r²SCAN+rVV10 run on rhombohedral AgPd₂Y₄ [R-3m, No. 166], indium at the palladium position, substitution level 1/8 finished: electronic DOS in a window of about ±0.4 eV centered on the Fermi energy = 0.722 states/eV per atom
r²SCAN run on hexagonal Nb₂TiN₃ [P-6m2, No. 187], neutral titanium vacancy, supercell size: 48 atoms finished: electronic DOS in a window of about ±0.4 eV centered on the Fermi energy = 0.315 states/eV per atom
WC run on trigonal NbTaC [P3m1, No. 156], scandium at the niobium position (site 4 of 5), doped with 20% scandium finished: electronic DOS in a window of about ±0.4 eV centered on the Fermi energy = 0.498 states/eV per atom
HSE run on trigonal Sc₃Sb₂S [P-3m1, No. 164], neutral antimony vacancy, supercell size: 24 atoms finished: electronic DOS in a window of about ±0.4 eV centered on the Fermi energy = 0.329 states/eV per atom